Calculations on Ge2OSr2Y2 in I4/mmm with DFT (r2SCAN) yield a formation energy of -1.57 eV per atom.

Calculations on Ca4Ni3Cu in Pmm2 with DFT (r2SCAN) yield a formation energy of -0.07 eV per atom.

Calculations on Ag2Ca8Ga in Cm with DFT (r2SCAN) yield a formation energy of -0.16 eV per atom.

Calculations on Sn4SiAs6 in Cc with r²SCAN+rVV10 yield a formation energy of 0.00 eV per atom.

Calculations on PrZn2 in Imma with DFT (r2SCAN) yield a formation energy of -0.40 eV per atom.

Calculations on Br6Pb2Ra in P-31m with r²SCAN+rVV10 yield a formation energy of -1.46 eV per atom.

With DFT (r2SCAN), we obtain for Ir2RuSn7 in Fmm2 a formation energy of -0.24 eV per atom.

Calculations on Br4GaTlZn in P21/m with r²SCAN+rVV10 yield a formation energy of -0.85 eV per atom.

Calculations on C20H10F8O4 in P-1 with r²SCAN+rVV10 yield a formation energy of -0.54 eV per atom.

With DFT (r2SCAN), we obtain for PtSiTa4 in P4/mcc a formation energy of -0.51 eV per atom.

Calculations on C6H4BrClO in P21/c with r²SCAN+rVV10 yield a formation energy of -0.17 eV per atom.

Calculations on FRhSe in C2/m with r²SCAN+rVV10 yield a formation energy of -1.11 eV per atom.